Simulation summary

PdPtSi2 (P21/m, monoclinic), 3 + 3 superlattice; PBEsol; mean nearest-neighbour (NN) distance of platinum for a coordination number of 10: 2.664 angstrom; mean nearest-neighbour (NN) distance of palladium for a coordination number of 10: 2.649 angstrom
NiPtPd2Si4 (Pm, monoclinic), 1 + 1 superlattice; PBE; mean nearest-neighbour (NN) distance of platinum for a coordination number of 10: 2.647 angstrom; mean nearest-neighbour (NN) distance of nickel for a coordination number of 10: 2.593 angstrom
PtAu (Cmmm, orthorhombic), 1 + 1 superlattice; PBEsol; mean nearest-neighbour (NN) distance of platinum for a coordination number of 10: 2.778 angstrom
PdPtGeSi (Pm), 2 + 2 superlattice; r2SCAN; mean nearest-neighbour (NN) distance of platinum for a coordination number of 10: 2.715 angstrom; mean nearest-neighbour (NN) distance of palladium for a coordination number of 10: 2.705 angstrom